Computed values

[DFT-PBEsol] monoclinic MgZnO2 [C2], +1.5% uniaxial strain along [010], other dimensions held: mean distance to the nearest neighbour = 1.980 Å, shortest distance from Mg to its first shell of neighbours = 1.975 Å, longest distance from Mg to its first shell of neighbours = 1.986 Å
[DFT-PBE] monoclinic BaNCSCl [P21/m], +3% uniaxial strain along [010], other dimensions held: mean distance to the nearest neighbour = 2.028 Å, shortest distance from Ba to its first shell of neighbours = 2.914 Å, longest distance from Ba to its first shell of neighbours = 3.698 Å
[DFT-PBEsol] tetragonal Ag2MnSnS4 [I-42m], +2% biaxial strain in the (001) plane, other dimensions held: mean distance to the nearest neighbour = 2.445 Å, shortest distance from Ag to its first shell of neighbours = 2.526 Å, longest distance from Ag to its first shell of neighbours = 2.526 Å
[DFT-PBE] trigonal SnSi5 [P3m1], on the lattice of GeSi5: mean distance to the nearest neighbour = 2.337 Å, mean distance from the Sn site to its 4 nearest neighbours = 2.486 Å
[DFT (LDA)] GeS, 2D sheet: mean distance to the nearest neighbour = 2.400 Å, height between the outermost atoms = 2.410 Å, lattice constant a = 3.546 Å, lattice constant b = 10.16 Å, mean distance from the S site to its 3 nearest neighbours = 2.419 Å
[DFT-PBEsol] Fe2P-type BaCl2, -3% uniaxial strain along [0001], other dimensions held: mean distance to the nearest neighbour = 3.111 Å, shortest distance from Ba to its first shell of neighbours = 3.019 Å, longest distance from Ba to its first shell of neighbours = 3.296 Å
[DFT-PBEsol] tetragonal AlAu2 [I4/mmm], on the lattice of ScAu2: mean distance to the nearest neighbour = 2.802 Å, mean distance from the Al site to its 10 nearest neighbours = 2.867 Å
[DFT-PBE] trigonal MnNbAs2 [P-3m1], on the lattice of MnNbSb2: mean distance to the nearest neighbour = 2.771 Å, mean distance from the As site to its 6 nearest neighbours = 2.772 Å
[DFT-PBEsol] orthorhombic AuCuAl4 [Cccm], +2.4% uniaxial strain along [100], other dimensions held: mean distance to the nearest neighbour = 2.613 Å, shortest distance from Cu to its first shell of neighbours = 2.578 Å, longest distance from Cu to its first shell of neighbours = 2.664 Å
[PBE+D3(BJ)] trigonal Ti2S3Se [P-3m1], on the lattice of Hf2S3Se: mean distance to the nearest neighbour = 2.490 Å, mean distance from the Ti site to its 6 nearest neighbours = 2.505 Å
[DFT (r2SCAN)] trigonal In4Al2N5P [P3m1], on the lattice of Ga4Al2N5P: mean distance to the nearest neighbour = 1.930 Å, mean distance from the In site to its first shell of neighbours = 2.016 Å
[r2SCAN+D3(BJ)] trigonal Ga4Se3S [P3m1]: mean distance to the nearest neighbour = 2.419 Å, lattice constant a = 3.710 Å, lattice constant c = 15.93 Å, mean distance from the Ga site to its 4 nearest neighbours = 2.426 Å
[DFT-PBEsol] monoclinic In3GaN4 [Pm], +1.6% uniaxial strain along [010], other dimensions held: mean distance to the nearest neighbour = 2.060 Å, shortest distance from In to its first shell of neighbours = 2.132 Å, longest distance from In to its first shell of neighbours = 2.209 Å
[DFT-PBE] YNi4Al [P-6m2], +2% biaxial strain in the (10-10) plane, other dimensions held: mean distance to the nearest neighbour = 2.529 Å, shortest distance from Al to its first shell of neighbours = 2.460 Å, longest distance from Al to its first shell of neighbours = 2.483 Å
[DFT-PBEsol] trigonal Ga3As2Sb [P3m1]: mean distance to the nearest neighbour = 2.491 Å, lattice constant a = 4.126 Å, lattice constant c = 10.12 Å, mean distance from the Ga site to its 4 nearest neighbours = 2.529 Å
[DFT-PBE] monoclinic SnSi5Ge6 [Pm], +1.8% shear strain between [010] and [100]: mean distance to the nearest neighbour = 2.432 Å, shortest distance from Ge to its first shell of neighbours = 2.384 Å, longest distance from Ge to its first shell of neighbours = 2.636 Å